DFT results

tetragonal Ca2Pt3CuSb4 [P-4m2, no. 115] | r²SCAN | Pt–Sb nearest-neighbor distance: 2.60 angstrom | Cu–Sb nearest-neighbor distance: 2.67 angstrom | Ca–Sb nearest-neighbor distance: 3.39 angstrom
Ba2Pd2Au [C2/m] | r²SCAN | Fermi-level density of states: 0.29 per eV per atom
orthorhombic Mg3Ir8B6 [Fmmm, no. 69] | r²SCAN | per-atom electron population of the occupied Ir(5d) states: 8.0 | iridium 5d band centre (filled states only, Fermi level at zero): -3.69 eV | per-atom electron population of the occupied B(2p) states: 2.6 | boron 2p band centre (filled states only, Fermi level at zero): -4.99 eV
Ce(BH4)3 [Fm-3c] | r²SCAN | mean net atomic charge of Ce from Bader analysis: 2.07 e | mean net atomic charge of B from Bader analysis: 1.80 e | mean net atomic charge of H from Bader analysis: -0.62 e
HfNiAl [P-62m] | r²SCAN | Fermi-level density of states: 0.30 per eV per atom
tetragonal ScNb2Al [P4/mmm, no. 123] | r²SCAN | Fermi-level density of states: 0.60 per eV per atom
monoclinic Y4SnSeS2 [P2/m, no. 10] | r²SCAN | Drude plasma frequency: 3.39 eV | vF,rms: 5.62 ×10⁵ m/s | ρλ: 25.1 ×10⁻¹⁶ Ω m² | minimum plasma frequency: 3.10 eV | largest intraband plasma frequency: 3.61 eV | ρ × λ (best axis): 22.5 ×10⁻¹⁶ Ω m²
tetragonal MgHf2Pt2 [P4/mbm, no. 127] | r²SCAN | reflectivity for light of wavelength 450 nm: 48 % | reflectivity for light of wavelength 550 nm: 52 % | reflectivity for light of wavelength 633 nm: 54 % | reflectivity for light of wavelength 650 nm: 54 %
triclinic C8H10ClN3O2 [P-1, no. 2] | r2SCAN+rVV10 | effective mass of electrons: 5.40 m0
orthorhombic Ti6Rh5Cu [Immm, no. 71] | r²SCAN | Drude plasma frequency: 3.48 eV | vF,rms: 2.64 ×10⁵ m/s | ρλ: 12.6 ×10⁻¹⁶ Ω m² | minimum plasma frequency: 2.79 eV | largest intraband plasma frequency: 4.45 eV | ρ × λ (best axis): 8.32 ×10⁻¹⁶ Ω m²
tetragonal FePd2Ag [P4/mmm, no. 123] | r²SCAN | Fe magnetic moment: 3.43 Bohr magnetons | Pd magnetic moment: 0.28 Bohr magnetons
Li4GaIrO6 [C2] | r²SCAN | mean net atomic charge of Li from Bader analysis: 0.90 e | mean net atomic charge of Ga from Bader analysis: 1.95 e | mean net atomic charge of Ir from Bader analysis: 1.98 e | mean net atomic charge of O from Bader analysis: -1.26 e
tetragonal NaLuMo2O8 [I-4, no. 82] | r²SCAN | ab-plane effective electron mass: 1.6 m0 | electron effective mass along the c axis: 17 m0
Cs6Mn3Cl14 [P3] | r2SCAN+U+rVV10 | ΘCW: -0.48 K
monoclinic Cs2Sc2US6 [C2/m, no. 12] | r2SCAN+rVV10 | atomic volume: 28.7 Å³/atom
orthorhombic IrPt2Zn3 [Cmmm, no. 65] | r²SCAN | per-atom electron population of the occupied Ir(5d) states: 8.5 | iridium 5d band centre (filled states only, Fermi level at zero): -2.50 eV | per-atom electron population of the occupied Pt(5d) states: 9.3 | platinum 5d band centre (filled states only, Fermi level at zero): -3.49 eV | per-atom electron population of the occupied Zn(3d) states: 10 | zinc 3d band centre (filled states only, Fermi level at zero): -7.29 eV